zinc-blende GeSi in F-43m, Be on Si's site / HSE06 hybrid DFT (remark: may be too deep) / (−/2−) thermodynamic transition level above the valence band edge: 0.44 eV / (−/2−) thermodynamic transition level below the conduction band edge: 0.66 eV
alpha-alumina, Au<sub>i</sub> / DD-RSH-CAM (remark: a lower state may be missing; spin-orbit coupling matters here, and is left out; the carriers may be the host's own; less sure for a partly filled d or f shell; the host's gap may be too wide; the guest may have taken a host atom's site; this method missed its lab check) / (+/−) thermodynamic transition level above the valence band edge: 7.38 eV / (+/−) thermodynamic transition level below the conduction band edge: 2.60 eV
2H-molybdenum diselenide, In<sub>Mo</sub> / HSE06 hybrid DFT (remark: not checked against measurements) / (0/−) thermodynamic transition level above the valence band edge: 0.52 eV / (0/−) thermodynamic transition level below the conduction band edge: 0.89 eV
α-quartz GeO2 in P3121, F on O's site next to a vacancy of Ge, in its lowest form at each charge / HSE06 hybrid DFT (remark: its two charges lie on unlike sites or axes; not checked against measurements) / (0/−) thermodynamic transition level above the valence band edge: 3.01 eV / pressure derivative of the (0/-1) level position above the valence-band maximum: -15 meV/GPa / d[E<sub>C</sub> − ε(0/-1)]/dP: 71 meV/GPa
3C-silicon carbide, Sc<sub>Si</sub> / r²SCAN with HSE06 band edges + a polaron self-interaction correction (remark: less sure for a partly filled d or f shell; this method missed its lab check) / (0/−) thermodynamic transition level above the valence band edge: 0.69 eV / (0/−) thermodynamic transition level below the conduction band edge: 1.54 eV; vs lab value: SiC (6H, P63mc): defect level above the valence band = 0.24 eV (for Sc, acceptor, first of two levels, thermal ionisation energy); SiC (phase not stated): defect level above the valence band = 0.5 eV (for Sc, acceptor, thermal activation energy at low concentration)
an adatom of C on free-standing monolayer 1T-PtSe2 / r²SCAN+rVV10 with spin–orbit coupling (remark: the same atoms are lower as another defect; an unsure charge correction; such values missed their lab check) / (2+/+) thermodynamic transition level above the valence band edge: -0.74 eV / (2+/+) thermodynamic transition level below the conduction band edge: 2.14 eV / charge-state transition energy E(+2/+1) on the absolute vacuum scale: -6.49 eV
silicon-I, H<sub>i</sub>, most stable geometry for each charge state / HSE06 hybrid DFT / (+/−) thermodynamic transition level above the valence band edge: 0.78 eV / pressure derivative of the (+1/-1) level position above the valence-band maximum: -28 meV/GPa / d[E<sub>C</sub> − ε(+1/-1)]/dP: 11 meV/GPa
macedonite (lead titanate), Co<sub>i</sub> / r²SCAN with HSE06 band edges + a hydrogenic model with r²SCAN's band mass (remark: a lower state may be missing; less sure for a partly filled d or f shell; the host's gap is unsure) / (+/0) thermodynamic transition level above the valence band edge: 3.04 eV / (+/0) thermodynamic transition level below the conduction band edge: 0.01 eV
low quartz (silica), V<sub>O</sub>-F<sub>O</sub> associate, most stable geometry for each charge state / HSE06 hybrid DFT (remark: not checked against measurements) / (+/0) thermodynamic transition level above the valence band edge: 4.92 eV / pressure derivative of the (+1/0) level position above the valence-band maximum: 90 meV/GPa / d[E<sub>C</sub> − ε(+1/0)]/dP: 15 meV/GPa
alpha-Ga2O3 in R-3c, Pb on Ga's site / DD-RSH-CAM (remark: spin-orbit coupling matters here, and is left out; the host's gap may be too wide; this method missed its lab check) / (+/−) thermodynamic transition level above the valence band edge: 4.53 eV / (+/−) thermodynamic transition level below the conduction band edge: 1.37 eV
sinoite (disilicon dinitride oxide), Ir<sub>Si</sub> / HSE06 hybrid DFT (remark: spin-orbit coupling matters here, and is left out; less sure for a partly filled d or f shell; the host's gap may be too narrow) / (2−/3−) thermodynamic transition level above the valence band edge: 4.86 eV / (2−/3−) thermodynamic transition level below the conduction band edge: 1.73 eV / (3−/4−) thermodynamic transition level above the valence band edge: 5.97 eV / (3−/4−) thermodynamic transition level below the conduction band edge: 0.63 eV
cubic boron arsenide in F-43m, Co<sub>B</sub>, μ<sub>tot</sub>(q = 0) = 2 μB, μ<sub>tot</sub>(q = -1) = 3 μB / HISS (remark: this method missed its lab check) / (0/−) thermodynamic transition level above the valence band edge: 0.35 eV / (0/−) thermodynamic transition level below the conduction band edge: 1.80 eV
Ge substitutional at the S site of freestanding single-layer 1T-SnS<sub>2</sub> / HSE06 hybrid DFT (remark: the same atoms are lower as another defect; such values missed their lab check) / (0/−) thermodynamic transition level above the valence band edge: 2.11 eV / (0/−) thermodynamic transition level below the conduction band edge: 0.41 eV / charge-state transition energy E(0/-1) on the absolute vacuum scale: -5.33 eV / (2+/0) thermodynamic transition level above the valence band edge: 1.09 eV / (2+/0) thermodynamic transition level below the conduction band edge: 1.43 eV / charge-state transition energy E(+2/0) on the absolute vacuum scale: -6.35 eV
rutile tin dioxide, W<sub>Sn</sub>, most stable geometry for each charge state / r2SCAN meta-GGA (remark: not checked against measurements) / (2+/+) thermodynamic transition level above the valence band edge: 1.32 eV / pressure derivative of the (+2/+1) level position above the valence-band maximum: 2 meV/GPa / d[E<sub>C</sub> − ε(+2/+1)]/dP: 52 meV/GPa
bixbyite In2O3 in Ia-3, interstitial O, in its lowest form at each charge / HSE06 hybrid DFT (remark: not checked against measurements) / (+/0) thermodynamic transition level above the valence band edge: 1.03 eV / pressure derivative of the (+1/0) level position above the valence-band maximum: -10 meV/GPa / d[E<sub>C</sub> − ε(+1/0)]/dP: 47 meV/GPa
monoclinic HfO2 in P21/c, interstitial B, net spin 1 μB at charge -2 and 0 μB at charge -3, in a metastable form at charge -3 / r2SCAN meta-GGA (remark: one charge is never the lowest (negative U); this method missed its lab check) / (2−/3−) thermodynamic transition level above the valence band edge: 4.08 eV / (2−/3−) thermodynamic transition level below the conduction band edge: 0.51 eV
β-silicon nitride in P6<sub>3</sub>/m, Rh<sub>Si</sub>, μ<sub>tot</sub>(q = -1) = 2 μB, μ<sub>tot</sub>(q = -2) = 3 μB / r2SCAN meta-GGA (remark: this method missed its lab check) / (−/2−) thermodynamic transition level above the valence band edge: 2.83 eV / (−/2−) thermodynamic transition level below the conduction band edge: 2.16 eV
cubic yttrium oxide, V<sub>O</sub>-N<sub>O</sub> associate, most stable geometry for each charge state / r2SCAN meta-GGA (remark: its two charges lie on unlike sites or axes; not checked against measurements) / (0/−) thermodynamic transition level above the valence band edge: 3.83 eV / pressure derivative of the (0/-1) level position above the valence-band maximum: 10 meV/GPa / d[E<sub>C</sub> − ε(0/-1)]/dP: 17 meV/GPa
Se_i within the layer of freestanding monolayer WSe<sub>2</sub> (2H phase) under a biaxial compressive strain of 2% / r²SCAN+rVV10 (remark: the same atoms are lower as another defect; such values missed their lab check) / (0/−) thermodynamic transition level above the valence band edge: 1.89 eV / (0/−) thermodynamic transition level below the conduction band edge: -0.12 eV / charge-state transition energy E(0/-1) on the absolute vacuum scale: -3.38 eV / (−/2−) thermodynamic transition level above the valence band edge: 2.18 eV / (−/2−) thermodynamic transition level below the conduction band edge: -0.42 eV / charge-state transition energy E(-1/-2) on the absolute vacuum scale: -3.08 eV
2H-molybdenum disulfide, Si<sub>Mo</sub> / DD-RSH-CAM / (0/−) thermodynamic transition level above the valence band edge: 0.31 eV / (0/−) thermodynamic transition level below the conduction band edge: 1.15 eV / (−/2−) thermodynamic transition level above the valence band edge: 0.78 eV / (−/2−) thermodynamic transition level below the conduction band edge: 0.68 eV
interstitial O in amorphous In-Ga oxide (In:Ga = 3:1), mean over sites / r2SCAN meta-GGA (remark: a learned potential made the glass; not checked against measurements, and a related check on crystals missed) / (0/2−) thermodynamic transition level above the valence band edge: 0.80 eV
wurtzite GaN in P63mc, F on N's site, in its lowest form at each charge / HSE06 hybrid DFT (remark: not checked against measurements) / (2+/0) thermodynamic transition level above the valence band edge: 2.70 eV / pressure derivative of the (+2/0) level position above the valence-band maximum: -3 meV/GPa / d[E<sub>C</sub> − ε(+2/0)]/dP: 41 meV/GPa
t-zirconia, Zn<sub>i</sub> / DD-RSH-CAM (remark: a lower state may be missing; this method missed its lab check) / (2+/0) thermodynamic transition level above the valence band edge: 5.72 eV / (2+/0) thermodynamic transition level below the conduction band edge: 0.94 eV
diamond (carbon), K<sub>i</sub> / DD-RSH-CAM (remark: the carriers may be the host's own; a lower state may be missing; not converged with the cell's size; this method missed its lab check) / (+/0) thermodynamic transition level above the valence band edge: 2.89 eV / (+/0) thermodynamic transition level below the conduction band edge: 2.66 eV
wurtzite CdS in P63mc, Ge on S's site / DD-RSH-CAM (remark: a charge may not be stable) / (2+/+) thermodynamic transition level above the valence band edge: 1.46 eV / (2+/+) thermodynamic transition level below the conduction band edge: 1.35 eV / (+/0) thermodynamic transition level above the valence band edge: 1.59 eV / (+/0) thermodynamic transition level below the conduction band edge: 1.22 eV / (−/2−) thermodynamic transition level above the valence band edge: 2.79 eV / (−/2−) thermodynamic transition level below the conduction band edge: 0.02 eV
anatase titanium dioxide, Cu<sub>i</sub> / G₀W₀@r²SCAN + r²SCAN relaxation energies (remark: a lower state may be missing; less sure for a partly filled d or f shell; the host's gap is unsure; not converged with the cell's size; not checked against measurements) / (3+/2+) thermodynamic transition level above the valence band edge: 1.20 eV
diamond-cubic germanium in Fd-3m, N<sub>i</sub> / r²SCAN with HSE06 band edges + a hydrogenic model with r²SCAN's band mass (remark: an unsure finite-size correction; a lower state may be missing; spin-orbit coupling matters here, and is left out; this method missed its lab check) / (0/−) thermodynamic transition level above the valence band edge: 0.01 eV / (0/−) thermodynamic transition level below the conduction band edge: 0.75 eV
O-site N in amorphous Ga-Zn mixed oxide ([Ga]:[Zn] = 1:5), parent site O, CN = 4: Ga (1.82 Å), Zn (1.96, 2.02, 2.38 Å) / r2SCAN meta-GGA (remark: a learned potential made the glass; not checked against measurements, and a related check on crystals missed; one site in one model) / (+/−) thermodynamic transition level above the valence band edge: 0.37 eV
additional Sb atom in organosilicate glass (SiCOH) with a 25% fraction of CH<sub>2</sub> bridging groups, averaged over the lowest-energy site in each cell / HSE06 on r²SCAN geometries (remark: not checked against measurements; the glass is a bond-switching model) / (2+/+) thermodynamic transition level above the valence band edge: 0.36 eV / (+/0) thermodynamic transition level above the valence band edge: 2.42 eV / (0/−) thermodynamic transition level above the valence band edge: 4.73 eV
wurtzite beryllium oxide, B<sub>i</sub> / G₀W₀@r²SCAN + r²SCAN relaxation energies (remark: a lower state may be missing; an unsure finite-size correction; the host's gap may be too narrow; not converged with the cell's size; not checked against measurements) / (−/3−) thermodynamic transition level above the valence band edge: 8.42 eV
Hf vacancy in freestanding monolayer 1T-HfSe<sub>2</sub> / r²SCAN+rVV10 (remark: such values missed their lab check) / (0/2−) thermodynamic transition level above the valence band edge: 0.70 eV / (0/2−) thermodynamic transition level below the conduction band edge: 0.26 eV / charge-state transition energy E(0/-2) on the absolute vacuum scale: -5.20 eV
interstitial Mg in a-Si:H with 10 at.% H, averaged over the lowest-energy site in each cell / HSE06 on r²SCAN geometries (remark: not checked against measurements; a learned potential made the glass) / (2+/0) thermodynamic transition level above the valence band edge: 0.42 eV